Computed values

transition-state theory on rev-vdW-DF2//r2SCAN+rVV10 gives the reaction Co(CO)3(NO) → O* + C3CoNO3* at a full inhibitor layer of aniline (bound by aniline → C6H6N* + ½ H2; 4.5 per nm²), less one molecule per cell, on clean TiN(100) surface (1.78 nm² cell, gas at 10 Pa) (remark: not checked against measurements; from a constrained structure, not a true saddle; the top may be a constrained point on the way into the layer; with estimated vibrations) a log10(r_net / s⁻¹) per site at 150 °C, competing reactions neglected of -0.8, a log10(r_net / s⁻¹) per site at 250 °C, competing reactions neglected of -3.5 and a log10(r_net / s⁻¹) per site at 350 °C, competing reactions neglected of -5.4.
transition-state theory on r2SCAN+rVV10 predicts that the reaction O-H* + HfCl4 → O-HfCl3* + HCl at a full inhibitor layer of 1,2-ethanedithiol (bound by ethanedithiol + OH* → C2H5S2* + H2O; 3.3 per nm²) on a-HfO2 with an OH site density of 6.7 sites/nm² (1.19 nm² cell, gas at 10 Pa) (remark: not checked against measurements; an unconfirmed saddle; one patch of a glass that a learned potential made; the separated products may be too high; with estimated vibrations) has a log10(r_net / s⁻¹) per site at 150 °C, competing reactions neglected of -1.9, a log10(r_net / s⁻¹) per site at 250 °C, competing reactions neglected of -1.7 and a log10(r_net / s⁻¹) per site at 350 °C, competing reactions neglected of -1.6.
transition-state theory on optB88-vdW//r2SCAN+rVV10 predicts that the reaction CCTBA → Co2(CO)5(C6H10)* + CO* (CCTBA = dicobalt hexacarbonyl tert-butylacetylene) at a full inhibitor layer of aniline (bound by aniline → C6H6N* + ½ H2; 5.4 per nm²), less one molecule per cell, on clean Cu(111) (1.48 nm² cell, gas at 10 Pa) (remark: not checked against measurements; a higher saddle may lie on the way; a product has no bond to the surface, and might desorb; a surface atom is drawn up, over an unknown barrier; an unconfirmed saddle; the product can fall back, so it assumes a further step that takes 1 s; with estimated vibrations) has a log10(r_net / s⁻¹) per site at 150 °C, competing reactions neglected of -23.8, a log10(r_net / s⁻¹) per site at 250 °C, competing reactions neglected of -21.6 and a log10(r_net / s⁻¹) per site at 350 °C, competing reactions neglected of -20.3.
transition-state theory on HSE06-D3(BJ)//r2SCAN+rVV10 gives the reaction RuCp2 → Ru(C5H5)* + C5H5* (opening one of the surface's Si-O bonds; RuCp2 = bis(cyclopentadienyl)ruthenium) on SiO2 (amorphous, dried, strained exposed Si, 1.4 free OH/nm²) (1.45 nm² cell, gas at 10 Pa) (remark: r2SCAN+rVV10 missed its lab check on sticking probabilities; an unconfirmed saddle; one patch of a glass that a learned potential made; the product can fall back, so it assumes a further step that takes 1 s; the slab has a lower form; with estimated vibrations) a log10(r_net / s⁻¹) per site at 150 °C, competing reactions neglected of -11.3, a log10(r_net / s⁻¹) per site at 250 °C, competing reactions neglected of -11.4, a log10(r_net / s⁻¹) per site at 350 °C, competing reactions neglected of -11.4 and a log10(r_net / s⁻¹) per site at 450 °C, competing reactions neglected of -11.5.
transition-state theory on rev-vdW-DF2//r2SCAN+rVV10 gives the reaction [C4H9S]* + MoCl5 → Cl* + [C4H9S]MoCl4* at a full inhibitor layer of butanethiol (bound by BuSH → C4H9S* + ½ H2; 5.3 per nm²), less one molecule per cell, on W(110), with half a layer of O in threefold hollows (2×1) (1.70 nm² cell, gas at 10 Pa) (remark: not checked against measurements; each molecule is taken to wait as the bound ion; from a constrained structure, not a true saddle; the adsorbed precursor is ionized, so this holds only at about one per cell; the product can fall back, so it assumes a further step that takes 1 s; the reference layer relaxed to a lower form; the top may be a constrained point on the way into the layer; with estimated vibrations) a log10(r_net / s⁻¹) per site at 250 °C, competing reactions neglected of -4.6, a log10(r_net / s⁻¹) per site at 400 °C, competing reactions neglected of -6.6 and a log10(r_net / s⁻¹) per site at 550 °C, competing reactions neglected of -7.9.